Formula  Symmetry  System  Theory  Remark  Energy difference ΔE with respect to the C2 ordered configuration [meV/atom]
triclinic Ag2Ga2STe3  P1, triclinic  P1-type order, 58% pairs of dissimilar atoms  LDA  doubtful: it includes the strain energy of another functional's geometry  49.06